An O atom (neighbours Ga at 1.87 Å (which has 4 O), Zn at 1.99 Å (4 O), In at 2.16 Å (6 O); 2.61 Å from the defect) at interstitial H (charge 0; as H on metal; nearest metals Zn at 1.7 Å, Zn at 2.8 Å, Ga at 2.9 Å, In at 3.2 Å and In at 3.3 Å) in a-InGaZnO (In:Ga:Zn = 2:1:2) was studied in LAK on r2SCAN geometries (remark: a learned potential made the glass; the structure isn't a minimum in HSE06; this form is never the stable one in HSE06), where its contact hyperfine parameter for O-17 equals -33.0 MHz, its ¹⁷O hyperfine principal value (smallest in magnitude) equals -19.3 MHz, its intermediate-magnitude ¹⁷O A-tensor principal component equals -19.5 MHz and its ¹⁷O hyperfine tensor eigenvalue of greatest magnitude equals -60.2 MHz. Within r2SCAN, an O atom (neighbours Zn at 1.94 Å (which has 4 O), Zn at 1.96 Å (3 O), In at 2.20 Å (5 O), Zn at 2.21 Å (5 O); 2.81 Å from the defect) at an O vacancy (charge +1; the missing O was bonded to 1 In and 3 Zn; nearest metals Zn at 1.9 Å, Zn at 2.0 Å, Zn at 2.1 Å, In at 2.2 Å and Zn at 3.1 Å) in amorphous In-Zn oxide (In:Zn = 1:3) (remark: not checked against measurements; a learned potential made the glass; it may ionize in a larger cell; this form is never the stable one in HSE06) is found to have a contact hyperfine parameter for O-17 of -45.9 MHz, a ¹⁷O hyperfine principal value (smallest in magnitude) of -35.7 MHz, an intermediate-magnitude ¹⁷O A-tensor principal component of -35.9 MHz and a ¹⁷O hyperfine tensor eigenvalue of greatest magnitude of -66.2 MHz. Within LAK on r2SCAN geometries, an O atom (neighbours In at 2.13 Å (which has 5 O), In at 2.14 Å (6 O), In at 2.18 Å (4 O), Zn at 2.23 Å (4 O); 2.82 Å from the defect) at an O vacancy (charge +1; the missing O was bonded to 3 In and 1 Zn; nearest metals In at 2.1 Å, In at 2.5 Å, Zn at 2.6 Å, In at 2.9 Å and Zn at 3.4 Å) in amorphous ternary oxide containing indium and zinc in a mole ratio of 1 to 1 (remark: not checked against measurements; a learned potential made the glass; it may ionize in a larger cell; this form is never the stable one in HSE06) is found to have a contact hyperfine parameter for O-17 of -68.2 MHz, a ¹⁷O hyperfine principal value (smallest in magnitude) of -57.6 MHz, an intermediate-magnitude ¹⁷O A-tensor principal component of -57.9 MHz and a ¹⁷O hyperfine tensor eigenvalue of greatest magnitude of -89.1 MHz. Within r2SCAN, an O atom (neighbours Ga at 1.93 Å (which has 5 O), Ga at 1.97 Å (4 O), Ga at 1.97 Å (5 O), Zn at 2.09 Å (4 O); 3.61 Å from the defect) at an O vacancy holding one H (charge 0; as H on metal; the missing O was bonded to 1 In, 2 Ga and 1 Zn; nearest metals Ga at 1.8 Å, Zn at 2.1 Å, In at 2.3 Å, Ga at 2.5 Å and Ga at 3.5 Å) in amorphous In-Ga-Zn oxide (In:Ga:Zn = 1:4:1) (remark: not checked against measurements; a learned potential made the glass; it may ionize in a larger cell; this form is never the stable one in HSE06) is found to have a contact hyperfine parameter for O-17 of -97.0 MHz, a ¹⁷O hyperfine principal value (smallest in magnitude) of -88.0 MHz, an intermediate-magnitude ¹⁷O A-tensor principal component of -88.0 MHz and a ¹⁷O hyperfine tensor eigenvalue of greatest magnitude of -114 MHz. Within HSE06 on r2SCAN geometries, an O atom (neighbours Ga at 1.82 Å (which has 3 O), Ga at 1.88 Å (4 O), In at 2.21 Å (5 O); 2.78 Å from the defect) at an O vacancy (charge +1; the missing O was bonded to 2 In and 1 Ga; nearest metals Ga at 1.9 Å, In at 2.0 Å, In at 2.5 Å, Ga at 3.3 Å and In at 3.7 Å) in low-density a-InGaZnO₄ model with ρ = 4.75 g·cm⁻³ (remark: not checked against measurements; a learned potential made the glass; this form is never the stable one in HSE06) is found to have a contact hyperfine parameter for O-17 of -34.2 MHz, a ¹⁷O hyperfine principal value (smallest in magnitude) of -21.9 MHz, an intermediate-magnitude ¹⁷O A-tensor principal component of -22.7 MHz and a ¹⁷O hyperfine tensor eigenvalue of greatest magnitude of -58.1 MHz. Within LAK on r2SCAN geometries, an O atom (neighbours Ga at 1.87 Å (which has 4 O), Ga at 1.98 Å (5 O), Ga at 2.10 Å (6 O); 3.21 Å from the defect) at an O vacancy (charge +1; the missing O was bonded to 3 Ga; nearest metals Ga at 1.9 Å, Ga at 2.4 Å, Ga at 3.0 Å, Ga at 3.2 Å and Ga at 3.7 Å) in amorphous Ga2O3 (remark: not checked against measurements; a learned potential made the glass; this form is never the stable one in HSE06) is found to have a contact hyperfine parameter for O-17 of -58.2 MHz, a ¹⁷O hyperfine principal value (smallest in magnitude) of -49.3 MHz, an intermediate-magnitude ¹⁷O A-tensor principal component of -49.4 MHz and a ¹⁷O hyperfine tensor eigenvalue of greatest magnitude of -75.8 MHz. An O atom (neighbours Zn at 1.93 Å (which has 4 O), In at 2.08 Å (5 O), In at 2.30 Å (6 O); 2.66 Å from the defect) at an O vacancy (charge +1; the missing O was bonded to 3 In; nearest metals In at 2.0 Å, In at 2.0 Å, In at 2.3 Å, Zn at 3.4 Å and Zn at 3.5 Å) in amorphous In-Zn oxide (In:Zn = 5:1) was studied in LAK on r2SCAN geometries (remark: not checked against measurements; a learned potential made the glass; it may ionize in a larger cell; this form is never the stable one in HSE06), where its contact hyperfine parameter for O-17 equals -54.6 MHz, its ¹⁷O hyperfine principal value (smallest in magnitude) equals -43.8 MHz, its intermediate-magnitude ¹⁷O A-tensor principal component equals -44.0 MHz and its ¹⁷O hyperfine tensor eigenvalue of greatest magnitude equals -76.1 MHz. Within HSE06 on r2SCAN geometries, an O atom (neighbours Ga at 1.84 Å (which has 3 O), Ga at 1.85 Å (4 O), Zn at 2.05 Å (5 O); 3.24 Å from the defect) at an O vacancy (charge +1; the missing O was bonded to 2 Ga and 1 Zn; nearest metals Ga at 1.8 Å, Zn at 2.0 Å, Ga at 2.7 Å, Ga at 3.2 Å and Ga at 3.7 Å) in amorphous Ga-Zn oxide (Ga:Zn = 5:1) (remark: not checked against measurements; a learned potential made the glass; this form is never the stable one in HSE06) is found to have a contact hyperfine parameter for O-17 of -39.7 MHz, a ¹⁷O hyperfine principal value (smallest in magnitude) of -30.2 MHz, an intermediate-magnitude ¹⁷O A-tensor principal component of -31.0 MHz and a ¹⁷O hyperfine tensor eigenvalue of greatest magnitude of -57.8 MHz.